Simulation summary

pristine Ru(0001), HfCl4 adsorbed on a full inhibitor layer of methanethiol (bound by MeSH → CH3S* + ½ H2; 6.3 per nm²), A = 1.57 nm² per cell / transition-state theory on r2SCAN+rVV10 (remark: not checked against measurements; the inhibitors move aside, over an unknown barrier; with estimated vibrations) / Arrhenius activation energy of molecular desorption at 250 °C: 1.17 eV / log₁₀ of the Arrhenius prefactor for desorption of the intact molecule, in s⁻¹, at 250 °C: 17.6 / lg(k_des/s⁻¹), molecular desorption, T = 150 °C: 3.6 / lg(k_des/s⁻¹), molecular desorption, T = 250 °C: 6.3 / lg(k_des/s⁻¹), molecular desorption, T = 350 °C: 8.1
monoclinic (P21/c) Hf0.75Zr0.25O2, stress-free, one quasi-random Hf24Zr8O64 cell / HSE06 on r2SCAN+rVV10 geometries (remark: not checked against measurements) / ΔE vs. Pca2_1: -67.5 meV per formula unit
an intermediate of the gas-phase ligand exchange ReCl5 + AlH3 → ReHCl4 + AlH2Cl, triplet, with both the old and the new bonds, off the path / ωB97M-V//ωB97X-D3(BJ) (remark: not checked against measurements; strong spin-orbit coupling is left out) / enthalpy relative to the separated reactants at 298 K: -153.2 kJ mol⁻¹
an extra Ag atom in amorphous Ru37Ta37N26, relaxed from the largest voids, mean over sites / DFT (r2SCAN) (remark: a learned potential made the glass) / Bader charge of Ag at its equilibrium site: -0.26 e / volume assigned to silver at rest by Bader partitioning of the charge density: 16.7 Å³ / local moment on the Ag atom at its resting site: 0.0 μB / first-neighbour distance of the Ag atom at its local energy minimum: 2.43 Å
ZrO₂ (Pca2₁), coherent with the (111) plane of the polar phase at -2% biaxial strain, in its own most stable orientation / DFT-LDA (remark: not checked against measurements) / ΔE relative to the polar Pca2_1 film: -0.3 meV per formula unit
amorphous SiO2 with 4.1 OH per nm², reaction O-[C8H11O2Si]* + Ru(EtCp)2 → O-Ru(EtCp)* + [C8H11O2Si]EtCp (Ru(EtCp)2 = bis(ethylcyclopentadienyl)ruthenium) at a full inhibitor layer of trimethoxy(phenyl)silane (bound by SiPh(OMe)3 + H* → SiC8H11O2* + CH4O; 2.1 per nm²), 1.45 nm² cell, gas at 10 Pa / transition-state theory on rev-vdW-DF2//r2SCAN+rVV10 (remark: not checked against measurements; a higher saddle may lie on the way; from a constrained structure, not a true saddle; one patch of a glass that a learned potential made; the slab has a lower form; with estimated vibrations) / log k (base 10, k in s⁻¹) for the surface reaction from the adsorbed state at 250 °C: -26.5
GeSi3 (space group P-4m2), Li on Si's site, an ordered alloy, on the 2g site with 2 Si + 2 Ge neighbours at a mean 2.38 Å, with the pure elements as reservoirs / hybrid DFT (HSE06) (remark: not checked against measurements) / formation energy with the Fermi level at midgap: 2.92 eV / thermodynamically stable charge state at EF = E_VBM + Eg/2: 0.00 e / formation energy at the VBM for charge state +1: 2.82 eV / formation energy at the VBM for charge state 0: 2.92 eV / formation energy at the VBM for charge state -1: 3.52 eV / formation energy at the VBM for charge state -2: 4.24 eV
diamond cubic Si, Pt interstitial, defect conc. 1E20/cm³, charge 0 / r2SCAN + T-matrix and Boltzmann transport (remark: this method missed its lab check; rough, as an atom is too loosely held to be harmonic) / mean phonon-defect scattering rate τ⁻¹ at 1 THz from the force-constant perturbation VK alone: 0.032 ns⁻¹ / mean phonon-defect scattering rate τ⁻¹ at 1.5 THz from the force-constant perturbation VK alone: 0.18 ns⁻¹ / mean phonon-defect scattering rate τ⁻¹ at 2 THz from the force-constant perturbation VK alone: 0.74 ns⁻¹ / mean phonon-defect scattering rate τ⁻¹ at 3 THz from the force-constant perturbation VK alone: 73 ns⁻¹ / mean phonon-defect scattering rate τ⁻¹ at 4 THz from the force-constant perturbation VK alone: 94 ns⁻¹ / mean phonon-defect scattering rate τ⁻¹ at 6 THz from the force-constant perturbation VK alone: 170 ns⁻¹
one aluminum atom replacing silicon 4.2 Å into CsCl-type RuSi from the (110) facet terminated by ruthenium and silicon / r2SCAN+rVV10 on rescaled rev-vdW-DF2 geometries (remark: the same calculation in rev-vdW-DF2 missed its lab check on pure metals) / substitution energy of Al for Si relative to bulk Al and bulk Si: -0.59 eV
amorphous InGaZnO₄, In atom (neighbours O at 2.10, 2.12, 2.12, 2.17 and 2.18 Å; nearest metal Ga at 3.26 Å; 2.5 Å from the defect) at interstitial H (charge +1; as a hydroxyl; nearest metals Ga at 2.4 Å, Ga at 2.5 Å, In at 2.5 Å, In at 2.6 Å and Zn at 3.3 Å) / DFT (r2SCAN) (remark: such values missed their lab check, which had only other elements; a learned potential made the glass) / C_Q(¹¹⁵In): 266 MHz / quadrupolar asymmetry parameter ηQ: 0.07
Cu₄Si₄Y₃ (space group Immm), structure optimized with r2SCAN, axes chosen so that c > b > a / r2SCAN + SOC + Boltzmann transport with a constant mean free path (remark: the same calculation in r2SCAN missed its lab check; so anisotropic that a polycrystal's value can lie far from the mean) / Hall carrier concentration nH at 295 K (from the magnitude of the mean RH): 0.775 ×10²² cm⁻³ / Hall mobility μH at 295 K per nanometer of mean free path: 2.67 cm2/V·s
Al₂Cu (space group I4/mcm), unsupported (101) film with a thickness of 1.87 nm, made, 30 atomic layers, Al termination top and bottom, bulk-truncated d12(Al–Cu) = 0.34 Å, 300 K, I ∥ [11̄1̄], site-projected within atomic spheres / DFT (r2SCAN) / G_layer/G_total (ballistic, layer 1 from the top, Al): 2.5 % / G_layer/G_total (ballistic, layer 2 from the top, Cu): 5.3 % / G_layer/G_total (ballistic, layer 3 from the top, Al): 2.0 % / G_layer/G_total (ballistic, layer 4 from the top, Al): 1.9 % / G_layer/G_total (ballistic, layer 5 from the top, Cu): 5.3 % / G_layer/G_total (ballistic, layer 6 from the top, Al): 2.1 %
the reaction SiHCl3* → SiHCl2* + Cl* on Mo(110) / r2SCAN+rVV10//rev-vdW-DF2 (remark: not checked against measurements) / ΔE_rxn (species adsorbed separately): -3.00 eV
aqueous cleavage of the Si-Si bond of SiH3-SiH3 (a cluster model of silicon) by water (helped by ethylenediamine), associative pathway, 3 additional explicit waters, etchant concentration 1 mol/L / ωB97M-V/C-PCM//B3LYP-D4 (remark: this method missed its lab check; the change with temperature is unreliable) / base-10 logarithm of the per-bond Eyring rate in s⁻¹ at 80 °C and an etchant concentration of 1 mol L⁻¹: 0.5
Co substituting for Al at the Σ3 (111)[1-10] symmetric tilt grain boundary in CsCl-type NiAl, substituting for Al 1.8 Å from the boundary plane, one solute atom per 0.57 nm² / DFT (r2SCAN) (remark: not checked against measurements) / segregation energy from substitutional solution in the NiAl bulk (negative when the solute is bound): -0.03 eV
bare TiN(100), N atom (bonded to N and 2 Ti of the surface) of reacted NF3 (split into N (on N and Ti) and 3 × F (on Ti)), coverage 0.86 per nm² / r2SCAN on r2SCAN+rVV10 geometries (remark: other products may be lower) / initial-state Bader charge of N (no core hole): -0.73 e / QTAIM charge of N in the presence of the core hole, including the hole's charge: -0.80 e / extra electrons in the adsorbate's Bader volumes with the core hole relative to the ground state (overestimate of charge transfer): 1.08